Computed values

We ran DFT-r2SCAN on the (001) face of GaAu<sub>6</sub>Mg<sub>5</sub> (Immm) (6.9 Å film) and found that its WF is 4.09 eV. When the (111) surface of Co3Ni (Pm-3m) (6.0 Å film) is calculated with DFT-r2SCAN, the WF is 4.95 eV. We ran DFT-r2SCAN on the (11-20) surface of AgCu4Al3 (P3m1) (4.1 Å film) and found that its WF is 4.42 eV. We ran v2-sregTM on the (110) face of AlMo<sub>6</sub>Ti<sub>2</sub> (C2/m) (8.3 Å film) and found that its WF is 4.13 eV. When the (101) face of In<sub>4</sub>Sc<sub>4</sub>Y<sub>5</sub> (I4/m) (13.2 Å film) is calculated with vdW-DF3-opt1, the WF is 3.32 eV. When the (001) face of Ni<sub>6</sub>PdFe<sub>2</sub> (C2/m) (21.4 Å film) is calculated with DFT-HSE06, the WF is 4.12 eV. We ran DFT (LDA) on the (100) face of Ir<sub>4</sub>Ru<sub>5</sub> (I4/mmm) (8.0 Å film) and found that its WF is 4.44 eV. When the (101) face of BiSr<sub>2</sub>F<sub>2</sub> (I4/mmm) (7.8 Å film) is calculated with DFT-HSE06 (remark: doubtful), the WF is 2.14 eV. We ran r²SCAN+D3(BJ)-ATM on the (010) face of Ti<sub>2</sub>NbHfC<sub>4</sub> (Cm) (4.7 Å film) and found that its WF is 3.86 eV. When a film, in (100) orientation, of HfYSb (about 8 Å thick (on the ordered crystal's own axes), with Sc for the outermost Y) is calculated with DFT-r2SCAN, the WF is 3.91 eV. When the (100) face of AlCuFe (P4/nmm) (5.8 Å film) is calculated with DFT-HSE06, the WF is 3.70 eV. When a film, in (110) orientation, of Cu<sub>3</sub>Ag (about 8 Å thick ({100} on the underlying cubic axes), with Pt for the outermost Ag) is calculated with DFT-PBEsol, the WF is 5.00 eV. When the (11-20) face of Bi<sub>2</sub>Sn<sub>2</sub>Cu<sub>3</sub>Au (P3m1) (6.4 Å film) is calculated with DFT-r2SCAN, the WF is 4.35 eV. We ran r²SCAN+SOC on the (100) surface of La3Pd2Si2N3 (I4/mmm) (7.7 Å film) and found that its WF is 2.87 eV. We ran MS-PBEl on the (001) surface of AuAsTe (P-1) (12.1 Å film) and found that its WF is 4.52 eV. We ran DFT-PBEsol on the (10-11) face of ordered Sr<sub>0.5</sub>Ca<sub>0.5</sub>Sn<sub>3</sub> (R-3m) (11.5 Å film) and found that its WF is 3.36 eV. We ran DFT-r2SCAN on the (10-10) face of GaMg<sub>2</sub> (P-62m) (14.0 Å film) and found that its WF is 3.43 eV. We ran EV93 on the (110) face of AlAgYCa (F-43m) (5.1 Å film) and found that its WF is 2.80 eV. When the (10-10) surface of Ti2TaZn6 (P6/mmm) (18.9 Å film) is calculated with DFT-PBEsol, the WF is 4.76 eV. When the (11-20) face of Sn<sub>2</sub>Ni<sub>4</sub>YLa (P-6m2) (6.5 Å film) is calculated with DFT-HSE06, the WF is 3.66 eV. We ran DFT (LDA) on the (100) face of CuAg<sub>3</sub> (P4/nmm) (4.3 Å film) (remark: doubtful) and found that its WF is 4.42 eV. When a freestanding sheet of MoW<sub>2</sub>Ta<sub>2</sub>S<sub>10</sub> (Cm) (2 layers) is calculated with r²SCAN+SOC, the WF is 5.75 eV. We ran BEEF-vdW on the (110) face of PdPtCa<sub>2</sub> (Fm-3m) (4.9 Å film) and found that its WF is 3.19 eV. When the (110) face of ZnPd<sub>4</sub>Sc<sub>5</sub> (P4/mmm) (6.9 Å film) is calculated with DFT-PBEsol, the WF is 3.72 eV.